Computed values

1. triclinic C₁₂H₁₂Cl₃NO₂ (space group P1̄, #2): r²SCAN+rVV10 shifted to the HSE06 gap index of refraction n for 589 nm light 1.36
2. monoclinic HgTaI₆ (space group C2/m, #12): r²SCAN+rVV10 shifted to the HSE06 gap index of refraction n for 589 nm light 2.26